Simulation summary

r2SCAN meta-GGA run on TaN (tantalum nitride) (P6₃/mmc, hexagonal), along: 0 0 1 finished: ideal tensile strength along c = 119.4 GPa, tensile strain at the peak stress = 33 %
r2SCAN meta-GGA run on Hf8N7 (P-3m1), along: 0 0 1 finished: ideal tensile strength along c = 51.7 GPa, tensile strain at the peak stress = 20 %
r2SCAN+U run on NiCr₂GeO₆ (R3, rhombohedral), along: 0 0 1 finished: ideal tensile strength along c = 45.7 GPa, tensile strain at the peak stress = 18 %
r2SCAN meta-GGA run on TaOsIr (I4₁/amd, tetragonal), along: 0 0 1 finished: ideal tensile strength along c = 43.2 GPa, tensile strain at the peak stress = 16 %
r2SCAN meta-GGA run on LiCeO2 (P4/mmm), along: 0 0 1 finished: ideal tensile strength along c = 53.4 GPa, tensile strain at the peak stress = 36 %
r2SCAN meta-GGA run on HfN (R-3m), along: 0 0 1 finished: ideal tensile strength along c = 70.6 GPa, tensile strain at the peak stress = 28 %
r2SCAN meta-GGA run on Nb₅O₆ (P4/mmm, tetragonal), along: 0 0 1 finished: ideal tensile strength along c = 50.3 GPa, tensile strain at the peak stress = 20 %
r2SCAN meta-GGA run on Nb5O7 (P4/mmm), along: 0 0 1 finished: ideal tensile strength along c = 50.1 GPa, tensile strain at the peak stress = 20 %